{"compound": "OH-terminated amorphous SiO2 (4.1 OH nm⁻²)", "system": "band of the bend of OH bonded to Ru and Si (mixed with the bend of OH bonded to Si; one mode per cell) at the reacting site before the step O-H* + O-Ru(EtCp)* → (O)2Ru* + EtCpH (earlier: Ru(EtCp)(dmpd) binds at O-H and loses dmpd as Hdmpd; dmpd = 2,4-dimethylpentadienyl), 1.5 nm² cell", "method": "r²SCAN+rVV10", "remark": "one small patch, and a learned potential made the glass", "participation of the named motion in the band [%]": 57}
{"compound": "hafnium oxide (HfO2)", "space_group": "#29", "system": "Ta substituting for Hf neighboring Sc substituting for Hf, in its lowest form at each charge", "method": "r2SCAN", "remark": "not checked against measurements", "relaxation volume in charge state -1 with the Fermi level at the valence band maximum [Å^3]": -0.1, "ΔV_rel (q = -1, E_F = E_C) [Å^3]": -1.9}